{"formula": "tetragonal FeNiCu2(110) surface", "sg": "P4mm, tetragonal", "case": "7.1 Å slab", "xc": "PET-OMat-S (machine-learned potential)", "surface energy [J m-2]": 2.0}
{"formula": "trigonal CaY2Te3(11-20) surface", "sg": "P-3m1, trigonal", "case": "6.5 Å slab", "xc": "vdW-DF2", "remark": "doubtful: it includes the strain energy of another functional's geometry", "surface energy [J m-2]": 0.7}
{"formula": "rock-salt YSe", "sg": "Fm-3m", "case": "(001) surface, 14.2 Å film", "xc": "GGA-PBEsol", "surface energy [J m-2]": 0.5}
{"formula": "Rh3In", "sg": "I4/mmm", "case": "(100) surface, 7.9 Å film", "xc": "HSE", "remark": "doubtful: it includes the strain energy of another functional's geometry", "surface energy [J m-2]": 2.0}
{"formula": "ZrTiC", "sg": "C2/m", "case": "(110) surface, 12.2 Å film", "xc": "r²SCAN", "surface energy [J m-2]": 2.6}
{"formula": "orthorhombic Ti6WIr5(010) surface", "sg": "Cmmm, orthorhombic", "case": "12.9 Å slab", "xc": "GGA-PBEsol", "surface energy [J m-2]": 2.2}
{"formula": "rhombohedral CrTiSiN(11-20) surface", "sg": "R3m, rhombohedral", "case": "8.7 Å slab", "xc": "GGA-PBEsol", "surface energy [J m-2]": 2.0}
{"formula": "orthorhombic Ag3SeF2(010) surface", "sg": "Immm, orthorhombic", "case": "10.3 Å slab", "xc": "GGA-PBEsol", "surface energy [J m-2]": 0.3}
{"formula": "Pb3SnS4", "sg": "C2/m", "case": "(010) surface, 8.3 Å film", "xc": "GGA-PBEsol", "surface energy [J m-2]": 0.3}
{"formula": "orthorhombic ScTi2Sb(001) surface", "sg": "Cmcm, orthorhombic", "case": "8.0 Å slab", "xc": "GGA-PBEsol", "surface energy [J m-2]": 1.8}
{"formula": "monoclinic ordered PdTeSe0.5S0.5(100) surface", "sg": "P21, monoclinic", "case": "12.2 Å slab", "xc": "GGA-PBEsol", "surface energy [J m-2]": 0.4}
{"formula": "trigonal Rb2NaRhCl6(11-20) surface", "sg": "P-3m1, trigonal", "case": "10.4 Å slab", "xc": "HSEsol", "remark": "doubtful: it includes the strain energy of another functional's geometry", "surface energy [J m-2]": 0.2}
{"formula": "tetragonal Co3Ni(100) surface", "sg": "I4/mmm, tetragonal", "case": "3.5 Å slab", "xc": "HSE", "remark": "doubtful: it includes the strain energy of another functional's geometry", "surface energy [J m-2]": 1.9}
{"formula": "monoclinic NbCrTe5(001) surface", "sg": "P21/m, monoclinic", "case": "20.1 Å slab", "xc": "GGA-PBEsol", "surface energy [J m-2]": 0.4}
{"formula": "orthorhombic BeHgZnS3(100) surface", "sg": "Imm2, orthorhombic", "case": "3.7 Å slab", "xc": "HSE", "surface energy [J m-2]": 0.2}
{"formula": "hexagonal Zr3Pt2AuAl3(10-10) surface", "sg": "P-62m, hexagonal", "case": "5.9 Å slab", "xc": "PET-MAD-S 1.6 (machine-learned potential)", "surface energy [J m-2]": 2.1}
{"formula": "tetragonal ordered Hg0.75Zn0.25Te(100) surface", "sg": "I-42m, tetragonal", "case": "16.0 Å slab", "xc": "GGA-PBEsol", "surface energy [J m-2]": 0.4}
{"formula": "orthorhombic MgCdHgS3(010) surface", "sg": "Imm2, orthorhombic", "case": "4.1 Å slab", "xc": "HSE", "surface energy [J m-2]": 0.3}
{"formula": "tetragonal SrNi2Si2(101) surface", "sg": "I4/mmm, tetragonal", "case": "7.5 Å slab", "xc": "DFT-LDA", "remark": "doubtful: it includes the strain energy of another functional's geometry", "surface energy [J m-2]": 1.5}
{"formula": "orthorhombic AgSbS2(100) surface", "sg": "Pnma, orthorhombic", "case": "15.4 Å slab", "xc": "r²SCAN", "surface energy [J m-2]": 0.4}
{"formula": "tetragonal Al2SbBi(110) surface", "sg": "I-42d, tetragonal", "case": "4.4 Å slab", "xc": "sX-LDA", "remark": "doubtful: it includes the strain energy of another functional's geometry", "surface energy [J m-2]": 0.5}
{"formula": "tetragonal In8Sn(110) surface", "sg": "I4/mmm, tetragonal", "case": "6.8 Å slab", "xc": "PET-OMAD-S (machine-learned potential)", "surface energy [J m-2]": 0.4}
{"formula": "tetragonal ordered Mg2.5Zn0.5Ga2(110) surface", "sg": "P4/mmm, tetragonal", "case": "7.0 Å slab", "xc": "HSE", "remark": "doubtful: it includes the strain energy of another functional's geometry", "surface energy [J m-2]": 0.6}
{"formula": "monoclinic Pd2In(110) surface", "sg": "C2/m, monoclinic", "case": "7.4 Å slab", "xc": "PET-OMAD-S (machine-learned potential)", "surface energy [J m-2]": 1.5}
{"formula": "orthorhombic Ru5AuGa6(001) surface", "sg": "Immm, orthorhombic", "case": "12.7 Å slab", "xc": "PET-OMAD-S (machine-learned potential)", "surface energy [J m-2]": 1.8}
{"formula": "rhombohedral YNi4ZnSn2(11-20) surface", "sg": "R-3m, rhombohedral", "case": "6.3 Å slab", "xc": "r2SCAN+rVV10", "surface energy [J m-2]": 1.6}
{"formula": "tetragonal CsO4Br(001) surface", "sg": "I41/amd, tetragonal", "case": "18.5 Å slab", "xc": "SevenNet-l3i5 (machine-learned potential)", "surface energy [J m-2]": 0.1}
{"formula": "Y6C2PS3", "sg": "C2/m", "case": "(010) surface, 11.3 Å film", "xc": "TM", "remark": "doubtful: it includes the strain energy of another functional's geometry", "surface energy [J m-2]": 2.0}
{"formula": "tetragonal V2Pd3(110) surface", "sg": "I4/mmm, tetragonal", "case": "3.8 Å slab", "xc": "MEAM (force field)", "surface energy [J m-2]": 2.2}
{"formula": "rhombohedral TiCuAl2(11-20) surface", "sg": "R-3m, rhombohedral", "case": "4.2 Å slab", "xc": "r²SCAN", "surface energy [J m-2]": 1.4}
{"formula": "trigonal PbCd2STe2(11-20) surface", "sg": "P3m1, trigonal", "case": "7.0 Å slab", "xc": "GGA-PBEsol", "surface energy [J m-2]": 0.2}
{"formula": "orthorhombic NiAsS(100) surface", "sg": "Pca21, orthorhombic", "case": "11.2 Å slab", "xc": "HSE", "remark": "doubtful: it includes the strain energy of another functional's geometry", "surface energy [J m-2]": 0.3}